Simulation summary

| Formula | Method | Remark | Migration barrier of the Ru vacancy [eV] | Migration barrier of the Ru self-interstitial [eV] |
|---|---|---|---|---|
| diffusion of Ru atoms in bulk Ru | RPBE | the same calculation in r2SCAN missed its lab check | 2.19 | 0.15 |